Calculated properties

| Crystal | System | Method | Remark | Shortest bond length O-Zn [Å] | Longest bond length O-Zn [Å] | Bond length O-Sn (to the adsorbate) [Å] |
|---|---|---|---|---|---|---|
| (0001)-oriented wurtzite-phase ZnO, surface-hydroxylated to 5.6 bridging OH groups/nm² | surface O atom (bonded to 2 Zn, and to Sn of the adsorbate; 0.2 Å above the adsorbate-free surface's top heavy atom) beside the adsorbed product of the step O-H* + SnMe(NMe2)3 → O-SnMe(NMe2)2* + HNMe2, θ = 0.92 nm⁻² | r2SCAN+rVV10 | the slab has an unscreened polarization field; the product may have lower forms | 1.98 | 2.18 | 2.00 |